* Al1 Au1 Te2 (space group Pccm), electrons: r2SCAN with spin–orbit coupling Seebeck coefficient at 600 K (doping 1e+18 per cm³) -449 μV/K, Seebeck coefficient at 600 K (doping 1e+19 per cm³) -256 μV/K, Seebeck coefficient at 600 K (doping 1e+20 per cm³) -101 μV/K